First-principles data

Within HISS, Ni₃AgSn₂Sb [Cm] (-1.5% biaxial strain in the (100) plane) is found to have a density of states within about 0.2 eV of the Fermi level of 0.286 states/eV per atom, an energy relative to the unstrained cell of 3.998 meV/atom and a mean in-plane stress, positive in tension of -2.405 GPa.
Zr₃Co₂Cu₃ [P6̄2m] was studied in BLYP, where its density of states within about 0.2 eV of the Fermi level equals 0.926 states/eV per atom.
Within vdW-DF3-opt2, W3N [P6322] (at 12 GPa) is found to have a density of states within about 0.2 eV of the Fermi level of 0.530 states/eV per atom.
Sc₄AgNi₂Zn [R3̄m] was studied in BEEF-vdW, where its density of states within about 0.2 eV of the Fermi level equals 0.791 states/eV per atom.
Ta3Ru3AgAl [Pmm2] (on the lattice of Mo3Ru3AgAl) was studied in r2SCAN+SOC, where its density of states within about 0.2 eV of the Fermi level equals 0.658 states/eV per atom.
Within DFT (r2SCAN), Co₃Pb [Cmcm] (remark: doubtful: it relaxed to a cell whose proportions differ from the given one's by over 8%) is found to have a density of states within about 0.2 eV of the Fermi level of 0.652 states/eV per atom, a spin polarisation near the Fermi level of -50.44 % and a largest spin moment on one atom of 1.893 μB.
Within TPSS, CoPt3GeSi3 [Pm] (-2.4% biaxial strain in the (010) plane, other dimensions held) is found to have a density of states within about 0.2 eV of the Fermi level of 0.259 states/eV per atom.
Within DFT (PBEsol), Rh₈Ag [I4/mmm] (on the lattice of Pt8Ag) is found to have a density of states within about 0.2 eV of the Fermi level of 1.609 states/eV per atom.